Computed values

monoclinic hafnia, (V_O–W_Hf) defect complex, charge 0, spin 1, on the O site with 4 Hf at a mean 2.20 Å, about C1 symmetry, nucleus: Hf with 7 O at 2.04 to 2.27 Å, 3.33 Å from the atom with the most spin by r²SCAN on HSE06 geometries (remark: hardly checked against measurements for such a metal; the isotropic part lacks core polarization) => isotropic ¹⁷⁷Hf hyperfine coupling a 5.98 MHz, axial ¹⁷⁷Hf hyperfine coupling b (A∥ = a + 2b) 0.25 MHz
HfZrO₄ (HZO) (Pc, No. 7), (V_Zr–W_Hf) defect complex, polar orthorhombic phase, Hf and Zr in alternate (001) planes, charge -1, spin 1/2, about C1 symmetry, nucleus: Hf with 7 O at 2.01 to 2.29 Å, 2.12 Å from the atom with the most spin by PBEsol on HSE06 geometries (remark: this charge is never the stable one; the isotropic part lacks core polarization) => isotropic ¹⁷⁷Hf hyperfine coupling a -19.4 MHz, axial ¹⁷⁷Hf hyperfine coupling b (A∥ = a + 2b) -0.61 MHz